Simulation summary

[r2SCAN, against HSE06's band edges] SrO3 (Aea2), Rb on Sr's site: distance of the deepest charge transition level from the closer band edge = 1.45 eV, dopant acceptor ionization energy EA − EV = 1.45 eV
[r2SCAN+rVV10, against HSE06's band edges] CS2 (Cmce), interstitial H: distance of the deepest charge transition level from the closer band edge = 1.44 eV, donor CTL below the CB minimum = 2.79 eV, acceptor ionization energy ΔEA from the valence band edge = 2.41 eV, formation energy of interstitial H⁺ with the Fermi level at the valence band maximum = 0.67 eV
[a hydrogen-like model (on r2SCAN+rVV10's band mass)] ThOTe (P4/nmm), F on O's site (remark: a hydrogen-like estimate): distance of the deepest charge transition level from the closer band edge = 0.01 eV, dopant donor ionization energy EC − ED = 0.01 eV
[r2SCAN, against HSE06's band edges] Bi2Se3O9 (P21/c), As(Se) defect: distance of the deepest charge transition level from the closer band edge = 1.70 eV, dopant acceptor ionization energy EA − EV = 1.70 eV
[a hydrogen-like model (on r2SCAN's band mass)] BeZnGe2As4 (I-42m), Si on As's site (remark: a hydrogen-like estimate): distance of the deepest charge transition level from the closer band edge = 0.02 eV, Si acceptor binding energy measured from the VBM = 0.02 eV
[r2SCAN, against HSE06's band edges] NbTaO5 (Pnma), Cu(i) defect: distance of the deepest charge transition level from the closer band edge = 1.56 eV
[r2SCAN+rVV10, against HSE06's band edges] In8SbAs7 (F-43m), interstitial As: distance of the deepest charge transition level from the closer band edge = 0.02 eV
[a hydrogen-like model (on r2SCAN+rVV10's band mass)] Sc3LaTe6 (P21/m), Mg(Sc) defect (remark: a hydrogen-like estimate): distance of the deepest charge transition level from the closer band edge = 0.02 eV, acceptor ionization energy ΔEA from the valence band edge = 0.02 eV
[r2SCAN, against HSE06's band edges] TiZr3O8 (I-42m), Co(i) defect: distance of the deepest charge transition level from the closer band edge = 2.49 eV
[r2SCAN, against HSE06's band edges] ZnMg8N6 (P63/mcm), C(N) defect: distance of the deepest charge transition level from the closer band edge = 0.99 eV, C acceptor level above the valence band maximum = 0.99 eV
[r2SCAN+rVV10, against HSE06's band edges] YRbSe2 (R-3m), As(Se) defect: distance of the deepest charge transition level from the closer band edge = 1.17 eV, acceptor ionization energy ΔEA from the valence band edge = 1.17 eV
[r2SCAN+rVV10, against HSE06's band edges] orthorhombic ZnGeN2 (Pna21), C on N's site: distance of the deepest charge transition level from the closer band edge = 1.50 eV, dopant acceptor ionization energy EA − EV = 1.50 eV
[r2SCAN, against HSE06's band edges] ilmenite-type ZnGeO3 (R-3), Al(i) defect: distance of the deepest charge transition level from the closer band edge = 0.11 eV
[r2SCAN+rVV10, against HSE06's band edges] CO2 (R-3c), H(i) defect: distance of the deepest charge transition level from the closer band edge = 3.88 eV, donor CTL below the CB minimum = 4.62 eV, acceptor ionization energy ΔEA from the valence band edge = 5.25 eV, formation energy of interstitial H⁺ with the Fermi level at the valence band maximum = -1.34 eV
[r2SCAN, against HSE06's band edges] ZrO2 (P42/nmc), interstitial Be: distance of the deepest charge transition level from the closer band edge = 0.41 eV
[r2SCAN, against HSE06's band edges] beta-YF3, Li(Y) defect: distance of the deepest charge transition level from the closer band edge = 3.04 eV, defect-related photoluminescence (PL) peak energy = 4.51 eV, classical barrier for nonradiative carrier capture = 1.88 eV
[r2SCAN+rVV10, against HSE06's band edges] W2NCl9 (P21/c), Ca(i) defect: distance of the deepest charge transition level from the closer band edge = 1.20 eV
[r2SCAN+rVV10, against HSE06's band edges] B4 MgSe, Mg(i) defect: distance of the deepest charge transition level from the closer band edge = 0.99 eV
[r2SCAN+rVV10, against HSE06's band edges] C5H8O4 (P21/c), N on O's site: distance of the deepest charge transition level from the closer band edge = 1.71 eV, acceptor ionization energy ΔEA from the valence band edge = 3.12 eV, classical barrier for nonradiative carrier capture = 2.65 eV, photon energy at the acceptor emission maximum = 2.52 eV
[r2SCAN, against HSE06's band edges] V2Mg3O8 (Cmce), Li(Mg) defect: distance of the deepest charge transition level from the closer band edge = 1.11 eV, acceptor ionization energy ΔEA from the valence band edge = 1.11 eV, classical barrier for nonradiative carrier capture = 1.56 eV, photon energy at the acceptor emission maximum = 2.69 eV
[r2SCAN, against HSE06's band edges] W2CuTbO8 (P-1), Zn(i) defect (remark: 4f levels left out): distance of the deepest charge transition level from the closer band edge = 0.97 eV
[r2SCAN, against HSE06's band edges] minium (Pb3O4), Zn(i) defect: distance of the deepest charge transition level from the closer band edge = 0.70 eV
[r2SCAN, against HSE06's band edges] Sn3GeO8 (Immm), In(i) defect: distance of the deepest charge transition level from the closer band edge = 0.39 eV
[r2SCAN, against HSE06's band edges] AlIn3O6 (R-3), Ni(i) defect: distance of the deepest charge transition level from the closer band edge = 0.50 eV